First-principles data

Formula, Space group, System, Theory, Remark, Work function φ [eV]
orthorhombic Ca4AuSnN2 (010) surface, Amm2, 5.2 Å film, HSE06, -, 3.04
trigonal Co3AuSn2 (10-10) surface, P-3m1, 11.2 Å film, HSE06, doubtful, 4.38
monoclinic Pt2Pd8Bi (100) surface, C2/m, 20.7 Å film, optPBE-vdW, -, 5.35
tetragonal YScAgCu (110) surface, P4mm, 9.5 Å film, r2SCAN+SOC, -, 3.35
tetragonal Mg5La2Sc (100) surface, I4/mmm, 12.5 Å film, r2SCAN, doubtful: the cell's symmetry or starting geometry may have kept it from a lower structure, 3.40
tetragonal Ni6SbTe2 (100) surface, I4mm, 3.8 Å film, PBEsol, -, 4.55
trigonal SrCaAu2Zn2 (11-20) surface, P-3m1, 11.3 Å film, HSE12s, -, 3.32
tetragonal TaNb4 (001) surface, I4/m, 6.5 Å film, PBEsol, -, 3.72
rhombohedral ZrInSeS (11-20) surface, R3m, 5.4 Å film, r2SCAN, -, 4.16
orthorhombic Nb3WMo2 (100) surface, Cmmm, 4.5 Å film, PBEsol, "doubtful: the cells may differ in a second way, such as a distortion that only some of them made, so their differences needn't come from the stated change", 4.46
orthorhombic Ta2Rh3 (010) surface, Fdd2, 13.1 Å film, PBEsol, -, 4.58
Ni5GeAs2, -, "film, in (001) orientation,, about 11 Å thick (on the ordered crystal's own axes), with Sb for the outermost As", PBEsol, -, 4.58
monoclinic Ta10Nb (001) surface, C2/m, 7.1 Å film, r2SCAN, -, 3.80
Ti4C, R-3m, "(10-11) surface, 10.3 Å film", PBEsol, -, 3.26
Pt3Cu, -, "film, in (110) orientation,, about 10 Å thick ({100} on the underlying cubic axes), with Pd for the outermost Pt", PBEsol, -, 5.11
Ba2PtSi, R3m, "(11-20) surface, 6.5 Å film", r2SCAN, -, 2.46
tetragonal TiV5Mn4 (110) surface, P4/mmm, 8.1 Å film, LDA, -, 4.43
rhombohedral Sc2SeS (11-20) surface, R3m, 5.5 Å film, mTASK, -, 2.25
hexagonal Sc3IrRh2Sn3 (10-10) surface, P-62m, 6.4 Å film, HSE06, -, 3.99
monoclinic CuGeO3, C2/m, "2D sheet, 2 layers", LDA, "not the ground state; doubtful: the run may have ended in a false, metastable or unconverged electronic or spin state", 6.60
LiInF3, -, "(001) film, about 13 Å thick (on the ordered crystal's own axes), with Al for the outermost In", PBEsol, -, 4.57
hexagonal HfCuZn (10-10) surface, P-62m, 11.7 Å film, BLYP, -, 3.13
tetragonal Ba3Ti2O6 (101) surface, I4/mmm, 7.8 Å film, HSEsol, -, 2.18
BaAl2Sn2, P4/nmm, "(100) surface, 7.6 Å film", TASK, -, 3.43